Calculated properties

Pb2WTiO6 [C2/m] | DFT (LDA) | formation enthalpy -2.33 eV atom⁻¹
Nb6Mo5Co [Immm] | DFT-r2SCAN | formation enthalpy -0.10 eV atom⁻¹
SrCaCoMoO6 [P42/m] | GAM (remark: doubtful: it includes the strain energy of another functional's geometry) | formation enthalpy -1.81 eV atom⁻¹
Cd2NF [I41/amd] | DFT-HSE06 (remark: doubtful: it includes the strain energy of another functional's geometry) | formation enthalpy -0.51 eV atom⁻¹
Co2Cu2In2BiSb [P1], P1 order with 67% unlike pairs | SevenNet-l3i5 (machine-learned potential) | formation enthalpy 0.06 eV atom⁻¹
Mg3La4Ag [P4/mmm] | PET-MAD-S 1.6 (machine-learned potential) | formation enthalpy -0.16 eV atom⁻¹
YTaPb [P4/nmm] | r²SCAN+rVV10 | formation enthalpy -0.27 eV atom⁻¹
FeCo2B [Pnma] | DFT-r2SCAN (remark: doubtful: it includes the strain energy of another functional's geometry) | formation enthalpy -0.18 eV atom⁻¹
Tl2BaCd2Se4 [C2/m] | WC (remark: doubtful: it includes the strain energy of another functional's geometry) | formation enthalpy -0.75 eV atom⁻¹
InGa6As7 [R3m] | PET-OMat-S+D3(BJ) (machine-learned potential) | formation enthalpy -0.26 eV atom⁻¹
CuFe2IO6 [R3] | DFT-r2SCAN (remark: not the ground state) | formation enthalpy -0.85 eV atom⁻¹
Y2IrZn [P4/mmm] | DFT-r2SCAN | formation enthalpy -0.67 eV atom⁻¹
Ti5Zr [Amm2] | DFT-r2SCAN | formation enthalpy 0.04 eV atom⁻¹
Fe2ZnSi [P4/mmm] | RPA@PBEsol (remark: doubtful: it includes the strain energy of another functional's geometry) | formation enthalpy -0.08 eV atom⁻¹
V2Ta3Mo2C7 [R3m] | DFT-PBEsol | formation enthalpy -0.39 eV atom⁻¹
W5Ag3 [Cmm2] | optB86b-vdW (remark: doubtful: it includes the strain energy of another functional's geometry) | formation enthalpy 0.34 eV atom⁻¹
Ni8CuAg [P4/m] | DFT-r2SCAN | formation enthalpy 0.13 eV atom⁻¹
Co5Cu [P-6m2] | DFT-PBEsol | formation enthalpy 0.04 eV atom⁻¹
Ge2CdBr6 [P-31m] | r²SCAN+rVV10 | formation enthalpy -0.91 eV atom⁻¹
ordered Ba3ZnGa0.5In1.5 [Immm] | r²SCAN+SOC (remark: doubtful: it includes the strain energy of another functional's geometry) | formation enthalpy -0.37 eV atom⁻¹
TiMoS3Se [R3m] | rVV10 | formation enthalpy -1.03 eV atom⁻¹
BAl4PSb4 [R3m] | MACE-MPA-0 (machine-learned potential) | formation enthalpy -0.03 eV atom⁻¹
ordered SnTe0.125Se0.875 [Cm] | SOGGA (remark: doubtful: it includes the strain energy of another functional's geometry) | formation enthalpy -0.41 eV atom⁻¹
CoPt2Cu3 [Pmmm] | DFT-HSE06 | formation enthalpy -0.27 eV atom⁻¹
LaMgPO [R-3m] | MACE-MPA-0 (machine-learned potential) | formation enthalpy -2.11 eV atom⁻¹
Cd4Mg3S2Se5 [R3m] | PET-OMat-S (machine-learned potential) | formation enthalpy -0.82 eV atom⁻¹
SrCu5Te6 [C2/m] | DFT-r2SCAN | formation enthalpy -0.27 eV atom⁻¹
Sc4IrCoFe2 [R-3m] | MACE-MPA-0 (machine-learned potential) | formation enthalpy -0.37 eV atom⁻¹
ZrSn2S6 [P-31m], P-31m site ordering, fraction of unlike pairs = 33% | rev-vdW-DF2 | formation enthalpy -0.88 eV atom⁻¹
PtNiCuAl [Pmmm] | WC (remark: doubtful: it includes the strain energy of another functional's geometry) | formation enthalpy -0.56 eV atom⁻¹
Cs2ZnClI3 [Immm] | DFT-HSE06 | formation enthalpy -1.38 eV atom⁻¹
NaLa2TlSe3S [C2/m], C2/m site ordering, fraction of unlike pairs = 42% | DFT-r2SCAN | formation enthalpy -1.86 eV atom⁻¹